PBEsol on HSE06 geometries predicts that the fluorine-strontium pair (F_O–Sr_Zr) in monoclinic ZrO2 (charge 0, spin 1/2, on the O site with 3 Zr at a mean 2.09 Å, about C1 symmetry, nucleus: Zr with 7 O at 1.99 to 2.37 Å, 2.12 Å from the atom with the most spin) (remark: this charge is never the stable one; the isotropic part lacks core polarization) has an axial hyperfine parameter b of ⁹¹Zr (defined by A∥ = a + 2b) of -1.49 MHz.
HSE06 predicts that an O vacancy with added 2 H near the interface of orthorhombic Hf0.5Zr0.5O2(100) on amorphous SiO2 (1.9 Å into the amorphous SiO2 from interface 1) (remark: one site in one model; not checked against measurements) has a binding energy (positive if bound) relative to 2 separate atoms of interstitial H 2.8 Å into the amorphous SiO2 (Fermi level at the CBM of orthorhombic Hf0.5Zr0.5O2) of 0.05 eV.